First-principles data

## CuAu-type InCuS₂, (110) plane strained biaxially by -1.5%
LDA results
calculated band gap Eg: 0.00 eV
measured: unstrained InCuS2 (chalcopyrite): band gap 1.5 eV (direct, rounded value)

## SnHgCuAgTe₄ (space group I-4), 2 GPa
HSE12s results
calculated band gap Eg: 0.42 eV